compound	space group	case	theory	remark	computed energy band gap [eV]	lab value
Ag1 Ni2 Sn1	No. 194	on the lattice of Ni2InSn	BEEF-vdW	-	0.00	-
Cu1 F1 Sr1 Te1	No. 129	-	HSE06 hybrid DFT	-	2.56	-
ordered Cd2NBr0.5I0.5	No. 166	-	TM	-	0.00	-
ordered Sn0.8Ge0.2S0.8Se1.2	No. 156	-	r2SCAN0	-	1.55	-
Hf2 Nb1 O8 Y1	No. 82	on the lattice of ScHf2NbO8	MVS	-	4.10	-
H1 Rb1 Se1	No. 11	-	HSE06 hybrid DFT	-	3.64	-
ordered PbSnSeTe0.5S0.5	No. 8	+1.6% uniaxial strain along [010], other dimensions held	DFT (PBEsol)	doubtful: the gap is so narrow that the bands may be crossed or inverted	0.04	-
Al3 As1 Sb2	No. 156	at 2 GPa	r2SCAN meta-GGA	-	0.92	-
GaSnSe3	P-31m	-	DFT-LDA	-	0.00	-
Ga1 In1 O3	No. 54	-	N12-SX	-	3.28	Ga1 In1 O3 (β-Ga2O3 type, C2/m): band gap 3.3 eV (approximate)
Hg1 S2 Zr1	No. 166	-	AM05	-	0.00	-
ScAu2Ga	Fm-3m	-	r2SCAN meta-GGA	-	0.00	-